DFT results

Within r2SCAN+D3(BJ), a Te dopant on a Se site (TeSe) in germanium diselenide (GeSe₂) (C2/m) (substituted fraction x = 1/24) is found to have a substitution energy of 0.47 eV.
A neutral vacancy on the Fe sublattice (VFe) in FePtNi₂ (I4/mmm) (32-atom supercell) was studied in r2SCAN, where its density of states within about 0.4 eV of the Fermi level equals 0.754 states/eV per atom, its spin polarisation near the Fermi level equals -63.47 %, its net spin moment of the cell equals 37.6 μB and its largest spin moment on one atom equals 3.286 μB.
Within MACE-MPA-0 (machine-learned potential), an YbPb(1 1 0) slab (P4/mmm) (d_slab = 10.0 Å) is found to have a surface energy of 0.56 J/m².
Within PBEsol, a Mn dopant on a Sc site (MnSc) (site 2 of 2) in Y₂Sc₂GaN₅ (R3m) (substituted fraction x = 1/6) (remark: doubtful) is found to have a substitution energy of 4.21 eV.
Within HSE06, a Ti dopant on a Nb site (TiNb) (next to 4 Nb and 8 Pt) in Nb₄RhPt₃ (P4/mmm) (substituted fraction x = 1/16) is found to have a density of states within about 0.4 eV of the Fermi level of 0.520 states/eV per atom.
Within r2SCAN, Y₄Ni₃RuGa (Cm) is found to have a calculated band gap of 0.00 eV.
Nb₃WS₈ (Cm) was studied in vdW-DF, where its density of states within about 0.4 eV of the Fermi level equals 0.570 states/eV per atom.
a Fe₂PtPdNi₂(1 1 0) slab (P4/mmm) (d_slab = 5.6 Å) was studied in HSE06, where its work function equals 4.53 eV.
Within r2SCAN, Cd₂SSe (Pm) is found to have a calculated widest gap near the Fermi level of 1.146 eV and a calculated gap between filled and empty levels of 1.146 eV.
A Ge dopant on an As site (GeAs) in Ti₄N₂AsSb (P6̄m2) (substituted fraction x = 1/4) was studied in HSE06, where its density of states within about 0.4 eV of the Fermi level equals 0.366 states/eV per atom.
A sheet of TiMo2S3Se3 (Cm) (2 layers) was studied in rMS-RPBEl (remark: doubtful), where its ionization potential equals 5.73 eV.
Within PET-OMAD-S+D3(BJ) (machine-learned potential), a Zn dopant on a Si site (ZnSi) in FeSi-type ruthenium monosilicide (substituted fraction x = 1/16) is found to have a substitution energy of 1.84 eV.
Within AM05, a neutral As interstitial in In2GaAs3 (P21) (24-atom cell) is found to have a calculated gap between filled and empty levels of 0.000 eV.
a Sc₄RhInGa₂(112̄0) slab (R3̄m) (d_slab = 11.8 Å) was studied in PBEsol, where its surface energy equals 1.21 J/m².
The (001) surface of ZrTiN (C2/m) (14.8 Å film) was studied in HSE06, where its calculated band gap equals 0.00 eV.
Within optPBE-vdW, a neutral vacancy on the Co sublattice (VCo) (site 1 of 2) in MoRu₇Co₂ (Cm) (30-atom supercell) is found to have a density of states within about 0.4 eV of the Fermi level of 1.089 states/eV per atom.